Calculated properties

Task: estimate the PBEsol ΔSCF on r2SCAN geometries result for a hafnium–oxygen defect pair (Hf_Si–O_i) in alpha-quartz SiO2 (charge 0, atom: Hf with 5 O at 1.92 to 2.14 Å, part of the defect) (remark: such values missed their lab check, which had only other elements; the frozen core may make Hf's shifts 10 to 20% too large).
Answer: core-level Hf 4f binding-energy shift (relative to Hf on Si's site at charge 0) 0.11 eV